Calculated properties

Within r²SCAN, an O atom (bonded to 3 In; to 4 In without the defect; 2.81 Å from the defect) at an O vacancy holding one H (charge -1; as H on metal; the missing O was bonded to 4 In; nearest metals In at 2.0 Å, In at 2.3 Å, In at 2.3 Å, In at 2.3 Å and In at 3.6 Å) in amorphous In-Ga oxide (In:Ga = 3:1) (remark: not checked against measurements; a learned potential made the glass; it may ionize in a larger cell; metals trap two of the electrons, and in HSE06 such forms are almost never as stable as charge +1; without the cell's charged background, about 0.2 eV higher per unit of positive charge; with the core hole its sign may differ) is found to have an initial-state contribution to the O 1s binding energy shift from the average over O atoms in the defect-free film of 0.20 eV and an O 1s binding energy shift in the initial-state approximation, relative to the same atom without the defect of -0.23 eV.

Within r2SCAN+rVV10, a Xe atom (bonded to 2 F) of intact adsorbed XeF2 on bare (101) surface of anatase TiO2 (adsorbate coverage of 0.86 per nm²) (remark: at best metastable, as a reacted form is lower) is found to have a length of the shortest xenon–fluorine bond of 1.96 Å, a length of the longest xenon–fluorine bond of 2.07 Å and a z coordinate relative to the highest non-hydrogen atom of the slab without adsorbate of 2.4 Å.

Within r2SCAN with HSE06 band edges, Cr_Al in cubic ordered AlSb0.125As0.875 (F-43m) (site 16e of an ordered alloy, neighbours 3×As and 1×Sb, ⟨d⟩ = 2.49 Å) (remark: less sure for a partly filled d or f shell; this method missed its lab check) is found to have a (0/+1) level relative to the valence band maximum of 0.45 eV, a donor ionization energy (0/+1) of 1.21 eV, an acceptor ionization energy (−1/0) of 1.17 eV and a (−1/0) level's depth below the conduction band minimum of 0.48 eV.

Within r²SCAN, an In atom (bonded to 5 O at 2.00 to 2.32 Å) in In-Ga-Zn oxide (amorphous, 3:2:1 metal atomic ratio) (defect-free quenched configuration #5) (remark: such values missed their lab check, which had only other elements; a learned potential made the glass) is found to have a C_Q (e²qQ/h) of ¹¹⁵In of -293 MHz and a ηQ of 0.86.

A Sn atom (in C6H18N3Sn; bonded to 3 N, and to 3 O of the surface) of the adsorbed product of the step O-H* + Sn(NMe2)4 → O-Sn(NMe2)3* + HNMe2 on hydroxylated m-HfO2(-111) surface with terminal OH, bridging OH and H2O coverages of 2.3, 2.3 and 2.3 nm⁻² (adsorbate coverage of 0.76 per nm²) was studied in r2SCAN ΔSCF on r2SCAN+rVV10 geometries (remark: its lab check passed, but had no case like this; its calibration, in a metal, may not carry over; the product may have lower forms), where its Sn 3d5/2 binding energy (referenced to the vacuum level of the adsorbate-free surface, calibrated to one measured line) equals 491.08 eV.

an extra Be atom in amorphous Ta4N5 (relaxed from the largest voids, mean over sites) was studied in r²SCAN (remark: a learned potential made the glass), where its μ(Be) at the equilibrium site equals 0 μ_B and its shortest interatomic distance from Be after relaxation equals 1.62 Å.

Within r2SCAN+rVV10//rev-vdW-DF2, SiH2F* → SiH2* + F* on the Ni/Si-terminated NiSi(010) surface (lattice parameters b < a < c) (remark: not checked against measurements; a bond is so stretched that an adsorbate may be little more than its pieces) is found to have a ΔE of reaction with adsorbates at infinite separation of -0.68 eV.

As segregated to the Σ3(110) twist grain boundary of bcc Mo (0.84 nm² per solute atom) was studied in r²SCAN (remark: only its sign was checked against measurements), where its ΔW_sep per solute atom (Rice-Wang), solute at the most stable site of either fracture surface, negative for embrittlement equals -2.36 eV and its segregation-induced change in ideal work of fracture per unit area, solute at its most stable site on either fracture surface equals -0.45 J/m^2.

In experiments on CoSn (P6/mmm), a = 5.28 Å (hP6). Within RPBE, hexagonal CoSn (P6/mmm) (CoSn-type) is found to have a lattice parameter along the a axis of 5.341 Å and a c-axis lattice parameter of 4.264 Å.

Within HSE, Sc/Mo co-substituted HfO2 (monoclinic, P21/c) with cation fractions of 6.25% and 3.12%, respectively (zero stress, one Hf29Sc2MoO64 special quasirandom structure (SQS)) (remark: not checked against measurements) is found to have a mean high-frequency relative permittivity of 4.35.

The reaction Al-N-H* + BCl3 → Al-N-BCl2* + HCl (next cycle's ligand exchange; following N-H* + AlMe3 → N-AlMe2* + CH4 and then N-AlMe2* + NH3 → N-AlMe(NH2)* + CH4 and then N-AlMe(NH2)* + NH3 → N-Al(NH2)2* + CH4; the grafted Al is bonded to one N and two NH2 of the surface) on β-Si3N4(0001) terminated with 6.0 NH2 and 6.0 NH groups per nm² (lateral cell size 1.50 nm²) was studied in transition-state theory on RPBE//r2SCAN+rVV10 (remark: r2SCAN+rVV10 missed its lab check on barriers), where its log10 of the first-order rate constant in s⁻¹ for barrier crossing from the adsorbed state at 100 °C equals 1.8, its log10 of the first-order rate constant in s⁻¹ for barrier crossing from the adsorbed state at 200 °C equals 4.1, its log10 of the first-order rate constant in s⁻¹ for barrier crossing from the adsorbed state at 300 °C equals 5.7 and its log10 of the first-order rate constant in s⁻¹ for barrier crossing from the adsorbed state at 400 °C equals 6.8.

The (Ga_Hf + Ta_Hf) complex in ordered Hf0.5Zr0.5O2 (Pc) (polar orthorhombic phase, Hf and Zr in alternate (001) planes, charge -1, spin 1/2, about C1 symmetry, nucleus: Zr with 7 O at 2.03 to 2.29 Å, 3.44 Å from the atom with the most spin) was studied in DD-PBE0 on HSE06 geometries (remark: not checked against measurements), where its CQ(⁹¹Zr) equals -24.0 MHz.

the aqueous reaction [Mo(H2O)6]3+ + C2H4O7P24- ⇄ [Mo(C2H5O7P2)(OH)(H2O)3]- + 2 H2O (ligand, in any protonation state: 1-hydroxyethane-1,1-diphosphonate) was studied in ωB97M-V/SMD//B3LYP-D4 with no outer waters (remark: this method missed its lab check; the method's mean absolute error on like measurements is 9.3 log units), where its log K for binding at 25 °C equals 48.1 and its standard reaction Gibbs energy at 25 °C equals -274.4 kJ mol⁻¹.

Within TASK on r2SCAN geometries, the F-43m GaP host with carbon incorporated at 3.12% of the phosphorus lattice positions (7.7×10²⁰ cm⁻³) (neutral dopants arranged periodically, fixed undoped r2SCAN cell, without spin-orbit interaction) (remark: not checked against measurements) is found to have a VBM shift upon doping, with host-core alignment of 0.056 eV, a valence-band-edge spectral weight after doping of 99 %, a C-projected weight of the valence-band edge of 2.3 %, a conduction-band shift ΔEc relative to the undoped crystal, aligned at the host cores of 0.058 eV, a band-unfolding weight of the CBM state of 99 % and a C contribution to the conduction band minimum of 0.4 %.

Within LAK with a full core hole on r2SCAN geometries, an O atom (neighbours Ga at 1.96 Å (which has 4 O), In at 2.22 Å (5 O), In at 2.27 Å (5 O), In at 2.30 Å (6 O); 2.42 Å from the defect) at an O vacancy (charge +2; the missing O was bonded to 4 In; nearest metals In at 2.2 Å, In at 2.4 Å, In at 2.6 Å, Ga at 2.7 Å and In at 2.8 Å) in amorphous In-Ga-Zn oxide (In:Ga:Zn = 2:3:1) (remark: such values missed their lab check; a learned potential made the glass) is found to have a chemical shift of the O K absorption edge onset vs. the same atom with the defect absent of 0.14 eV and a ΔE_centroid (O K-edge XAS, relative to the same atom without the defect) of 0.01 eV.

the reaction (CH3)2NNH2* → N(CH3)2* + NH2* on Ir(111) precovered with 1.9 (MeCp) per nm² (lateral cell area: 1.61 nm²) was studied in harmonic transition-state theory on r2SCAN+rVV10//rev-vdW-DF2 (remark: the same calculation in rev-vdW-DF2 missed its lab check on clean surfaces' barriers; may be too fast, as any rise to the separated fragments isn't counted), where its log₁₀ of the forward rate constant kf (s⁻¹) at 200 °C equals 9.9, its log₁₀ of the forward rate constant kf (s⁻¹) at 300 °C equals 10.3 and its log₁₀ of the forward rate constant kf (s⁻¹) at 400 °C equals 10.6.